rev-vdW-DF2 run on a single Zn adatom on Si(111), with one CH3 on each top Si atom (remark: the same calculation in r2SCAN+rVV10 missed its lab check on metal adatoms) finished: adsorption energy from the free atom, in one structure with a surface group's bond to H opened = 0.573 eV